Within r²SCAN + one-dimensional multiphonon theory with HSE06 coupling, interstitial Co in monoclinic hafnium dioxide (net spin 1 μB at charge -2 and 0 μB at charge -3) (remark: one charge is never the lowest (negative U); may be a broken-symmetry spin state; other routes probably dominate; such values missed their lab check badly, and real capture can be far faster) is found to have a σn (direct multiphonon, 300 K, q = -2) of 1.5e-21 cm².